Computed values

Compound, Space group, System, Theory, Remark, Result
B2 RuAl, Pm3̄m, "Cd_{Ru}, 1 in 16", optB86b-vdW, -, density of states within about 0.4 eV of the Fermi energy 0.693 states/eV per atom
TaRhGe, Pnma, -, TASK, -, density of states within about 0.4 eV of the Fermi energy 0.294 states/eV per atom
Fr₂PdSb, Amm2, -, r2SCAN meta-GGA, -, density of states within about 0.4 eV of the Fermi energy 0.637 states/eV per atom
omega-phase Ti, -, "Li_{Ti} (14-fold site), 5.56% Li", DFT (PBEsol), -, density of states within about 0.4 eV of the Fermi energy 1.123 states/eV per atom
NbAu₄Ag, P4/mmm, -, DFT (PBEsol), -, density of states within about 0.4 eV of the Fermi energy 0.494 states/eV per atom
Hf₅Te₄, I4/m, "Sb_{Hf} (12-fold site), 1 in 15", HSE06 hybrid DFT, -, density of states within about 0.4 eV of the Fermi energy 0.426 states/eV per atom
Y₄AlS₃, Cmmm, "neutral V_{Al}, 32-atom cell", DFT-LDA, -, density of states within about 0.4 eV of the Fermi energy 0.433 states/eV per atom
Mn₂Ni₃Ge, R3̄m, "Ga_{Ge}, 1 in 4", DFT (PBEsol), -, density of states within about 0.4 eV of the Fermi energy 0.695 states/eV per atom; spin polarization near E_F -21.58 %; total spin moment per cell 33.11 μB; largest on-site spin moment 3.596 μB
Y₅InAl₂, Fmmm, "neutral V_{In}, 32-atom cell", HSE06 hybrid DFT, -, density of states within about 0.4 eV of the Fermi energy 0.719 states/eV per atom
TiCo, Pnma, "neutral V_{Co}, 32-atom cell", r2SCAN meta-GGA, -, density of states within about 0.4 eV of the Fermi energy 0.823 states/eV per atom
Mg2YAu2, I4/mmm, "Ag substituting for Au, 1 in 10", optB88-vdW, doubtful: the cell isn't fully relaxed, density of states within about 0.4 eV of the Fermi energy 0.531 states/eV per atom
CaLaRh₄In₂, P6̄m2, "neutral V_{Ca}, 32-atom cell", DFT (PBEsol), -, density of states within about 0.4 eV of the Fermi energy 0.780 states/eV per atom
tetrataenite (NiFe), -, "vanadium atom occupying a Ni lattice site, 6.25% V", r²SCAN+rVV10, doubtful, density of states within about 0.4 eV of the Fermi energy 0.646 states/eV per atom; spin polarization near E_F -55.80 %; total spin moment per cell 52.43 μB; largest on-site spin moment 2.922 μB
TaNbIn, I4mm, "Sn_{In}, 1 in 9", DFT (PBEsol), -, density of states within about 0.4 eV of the Fermi energy 0.765 states/eV per atom
Ti₃PtSe₆, R3̄, "neutral V_{Se}, 30-atom cell", HSE06 hybrid DFT, -, density of states within about 0.4 eV of the Fermi energy 0.387 states/eV per atom
Hf₃ZrSe₃Te₅, P3m1, "neutral V_{Se} (site 1 of 3), 48-atom cell", rev-vdW-DF2, -, density of states within about 0.4 eV of the Fermi energy 0.287 states/eV per atom
La₄PdAg₃, P4/mmm, -, r²SCAN+D3(BJ)-ATM+SOC, -, density of states within about 0.4 eV of the Fermi energy 0.914 states/eV per atom
Rh₂NiInB, P2/m, "Se_{B}, 1 in 6", EV93, -, density of states within about 0.4 eV of the Fermi energy 0.500 states/eV per atom
VIr₃, Pm3̄m, "W_{V}, 1 in 8", OFR2, -, density of states within about 0.4 eV of the Fermi energy 0.639 states/eV per atom
Y₈C₃N, R3̄m, "Hf_{Y} (next to 2 C and 1 N), 3.12% Hf", optB88-vdW, -, density of states within about 0.4 eV of the Fermi energy 0.812 states/eV per atom
CV₂, P3̄m1, -, r2SCAN meta-GGA, -, density of states within about 0.4 eV of the Fermi energy 0.531 states/eV per atom
MoNi₉Al₂, P4/mmm, "Zn_{Ni} (site 3 of 4), 1 in 36", r²SCAN+rVV10, "doubtful: the average over energy may be far from the value at the Fermi level itself, and can even change the other way", density of states within about 0.4 eV of the Fermi energy 0.621 states/eV per atom
Zr₅SnGe₂, Fmmm, "Sb_{Ge}, 1 in 8", HSE06 hybrid DFT, -, density of states within about 0.4 eV of the Fermi energy 0.702 states/eV per atom
A15 Cr₃Ir, -, "Pt_{Ir}, 1 in 8", r2SCAN meta-GGA, -, density of states within about 0.4 eV of the Fermi energy 1.307 states/eV per atom
Rh₂CuSi, Fm3̄m, -, HSE12s, -, density of states within about 0.4 eV of the Fermi energy 0.247 states/eV per atom
MgIn2P2, P63/mmc, "Si substituting for P, 1 in 16", HSE06 hybrid DFT, -, density of states within about 0.4 eV of the Fermi energy 0.108 states/eV per atom
Ti₂PdAl₈, P4/mmm, "Mg_{Ti}, 1 in 8", r²SCAN+SOC, -, density of states within about 0.4 eV of the Fermi energy 0.427 states/eV per atom
Sc₃Pd₂, R3̄, "Lu_{Sc} (10-fold site), 1 in 18", DFT (PBEsol), -, density of states within about 0.4 eV of the Fermi energy 1.085 states/eV per atom
Au₅Ag₆Ga, C2/m, -, DFT-LDA, -, density of states within about 0.4 eV of the Fermi energy 0.292 states/eV per atom
Ge₃Si₂C, I4̄m2, "neutral V_{Si}, 54-atom cell", DFT-LDA, -, density of states within about 0.4 eV of the Fermi energy 0.107 states/eV per atom
LaAu2ZnGa, I-4m2, "Ag substituting for Au, 1 in 10", GAM, -, density of states within about 0.4 eV of the Fermi energy 0.727 states/eV per atom
Sr₂Ca₂La₄In₇Sn, Cm, middle pair, GAM, -, density of states within about 0.4 eV of the Fermi energy 0.856 states/eV per atom